Simulation summary

1. BaGe (Cmcm): PBE (remark: doubtful: it includes the strain energy of another functional's geometry) formation energy -0.59 eV/atom
2. TaVO5 (P2/m): PBEsol formation energy -2.53 eV/atom
3. NbW2CN2 (P-6m2): PET-OMAD-S (machine-learned potential) formation energy -0.70 eV/atom
4. MgMn2O4 (I41/a): LAK (remark: not the ground state; doubtful: it includes the strain energy of another functional's geometry) formation energy -2.42 eV/atom